Calculated properties

DFT (PBEsol) predicts that a Mo substitutional on Ta in Ga1 Sb1 Ta6 (#200) (1 in every 24 substituted) has a ΔE$_{sub}$ of -0.20 eV.

MACE-MPA-0 (machine-learned potential) gives an Al substitutional on Fe (next to 2 Fe and 10 Pt) in Fe3 Pt5 (#10) (1 in every 12 substituted) a ΔE$_{sub}$ of -1.74 eV.

SevenNet-0 (machine-learned potential) gives Cl substituting for O in Y3O (R-3c) (1 in 8) a ΔE$_{sub}$ of 3.66 eV.

r2SCAN meta-GGA predicts that Co substituting for Sn in chalcopyrite ZnSnAs2 (I-42d) (1 in 10) (remark: doubtful: it includes the strain energy of another functional's geometry) has a ΔE$_{sub}$ of 1.62 eV.

HSE06 hybrid DFT gives In substituting for Hg (site 1 of 3) in MgHg3Zn2Te6 (P3m1) (1 in 9) (remark: doubtful: it includes the strain energy of another functional's geometry) a ΔE$_{sub}$ of 0.43 eV.

DFT (PBEsol) gives In substituting for Zn in LaPdZnGe2 (I-4m2) (1 in 5) a ΔE$_{sub}$ of 0.53 eV.

HSE06 hybrid DFT gives Cl substituting for Ge in GeAs2Te4 (R-3m) (1 in 4) (remark: doubtful: it includes the strain energy of another functional's geometry) a ΔE$_{sub}$ of 0.75 eV.

rev-vdW-DF2 predicts that W substituting for V in VCrB2 (Amm2) (1 in 7) (remark: doubtful: it includes the strain energy of another functional's geometry) has a ΔE$_{sub}$ of 0.99 eV.

PBEsol+D3(BJ) gives a Te substitutional on Ga in alpha-silver gallium oxide (#166) (1 in every 13 substituted) (remark: doubtful: it includes the strain energy of another functional's geometry) a ΔE$_{sub}$ of 4.64 eV.

SevenNet-0 (machine-learned potential) gives a Sb substitutional on Te (next to 1 Ag and 3 Ga) in AgGaTe$_2$ (silver gallium telluride) (#160) (1 in every 14 substituted) a ΔE$_{sub}$ of 0.36 eV.

DFT-LDA predicts that Tl substituting for In in InCrO2 (R-3m) (1 in 7) (remark: doubtful: it includes the strain energy of another functional's geometry) has a ΔE$_{sub}$ of 0.63 eV.

DFT (PBEsol) predicts that a Ga substitutional on Pb in rhombohedral tetracesium lead hexabromide (1 in every 4 substituted) has a ΔE$_{sub}$ of 1.28 eV.

r2SCAN+SOC gives a Hf substitutional on vanadium (site 1 of 3) in Mo1 V5 (#164) (1 in every 30 substituted) (remark: doubtful: it includes the strain energy of another functional's geometry) a ΔE$_{sub}$ of 0.98 eV.

r2SCAN meta-GGA gives a S substitutional on O (site 1 of 5) in Ba2 O6 Sn1 Ti1 (#25) (1 in every 24 substituted) a ΔE$_{sub}$ of 3.92 eV.

r2SCAN meta-GGA predicts that an As substitutional on Ge (next to 4 Pt) in Ge4 Ni1 Pt3 Ti4 (#38) (1 in every 8 substituted) has a ΔE$_{sub}$ of 0.54 eV.

r2SCAN meta-GGA predicts that a Sb substitutional on Au in Au1 H3 Ti3 (#223) (1 in every 4 substituted) has a ΔE$_{sub}$ of 0.10 eV.

rev-vdW-DF2 gives a Bi substitutional on Ta (site 3 of 4) in Mo1 Se10 Ta4 (#8) (1 in every 12 substituted) (remark: doubtful: it includes the strain energy of another functional's geometry) a ΔE$_{sub}$ of 3.83 eV.

r2SCAN meta-GGA predicts that a C substitutional on S in SnS$_2$ (tin disulfide) (#141) (1 in every 16 substituted) has a ΔE$_{sub}$ of 5.32 eV.

DFT (PBEsol) gives a Hg substitutional on Ga in B1 Ga1 P2 (#26) (1 in every 8 substituted) a ΔE$_{sub}$ of 1.51 eV.

DFT (PBEsol) gives a Fe substitutional on Ru (site 1 of 2) in Ba4 La1 O12 Ru3 (#12) (1 in every 6 substituted) a ΔE$_{sub}$ of -0.83 eV.

r2SCAN+rVV10 gives an O substitutional on N (next to 6 Ti) in Hf1 N3 Ti2 (#129) (1 in every 24 substituted) a ΔE$_{sub}$ of -1.71 eV.

r2SCAN meta-GGA gives a W substitutional on Cr in Cr1 O5 P1 (#9) (1 in every 4 substituted) a ΔE$_{sub}$ of -2.15 eV.

SevenNet-0 (machine-learned potential) predicts that a Ge substitutional on B in B1 Li1 O3 Sr1 (#14) (1 in every 4 substituted) has a ΔE$_{sub}$ of 4.17 eV.

DFT (PBEsol) predicts that Pd substituting for Ni in L12 PtNi3 (Pm-3m) (1 in 24) has a ΔE$_{sub}$ of 0.26 eV.